Calculated properties

SnPb4S2Se3 (Imm2, orthorhombic) / DFT (LDA) (remark: doubtful: it includes the strain energy of another functional's geometry) / ΔH_mix relative to Pb5S2Se3 (Immm) and Sn5S2Se3 (Immm) 5.275 meV/atom